## Zn4Cu3 in I4/mmm
optPBE-vdW results
V/N: 13.6 A^3/atom